## Mn3FePd2Ni6 (space group Pmm2)
MACE-MPA-0 (machine-learned potential) results
cell volume per atom: 12.5 A^3/atom

## CrMoN2 (space group P4/mmm)
PBEsol results
lattice parameter along the a axis: 2.981 Å
unit-cell parameter c: 4.179 Å
volumetric mass density: 7.869 g cm⁻³
average nearest-neighbor distance ⟨dNN⟩: 2.090 Å
d_min(Mo–first shell): 2.090 Å
largest Mo–ligand distance in the first coordination shell: 2.108 Å

## YLuCl2Br4 (space group C2), +1.5% biaxial strain in the (001) plane, other dimensions held
PET-MAD-S 1.6+D3(BJ) (machine-learned potential) results
elastic strain energy: 1.777 meV per atom
mean biaxial stress (tension positive): 0.562 GPa

## ordered Al0.5In0.25Ga0.25Se0.5S0.5 (space group Cm), 0% unlike-species pairs, Cm ordering
HSE06+D3 results
cell volume per atom: 25.9 A^3/atom